We ran DFT-PBEsol on the point defect Pb_Sb in Sr₂Sb (I4/mmm) (on 1 of 10 sublattice sites) and found that its total spin magnetic moment of the cell is 0.997 μB and its highest spin moment of any atom is 0.015 μB. We ran DFT-r2SCAN on the neutral point defect V_Ga in GaPOS₃ (P1) (supercell size: 36 atoms) and found that its total spin magnetic moment of the cell is 1 μB and its highest spin moment of any atom is 0.325 μB. We ran SOGGA11 on the neutral point defect S_Pb (next to 6 Se) in Pb₆SSe₄Te (P1) (supercell size: 36 atoms) (remark: doubtful: the moment doesn't fit the electron count, so bands are partly filled on this k-mesh) and found that its total spin magnetic moment of the cell is 1.668 μB and its highest spin moment of any atom is 0.440 μB. We ran rVV10 on Pb substituting for Tl in HCuTlSeO5 (P21/m) (1 in 4) (remark: not the ground state; doubtful) and found that its total spin magnetic moment of the cell is 3 μB and its highest spin moment of any atom is 0.575 μB.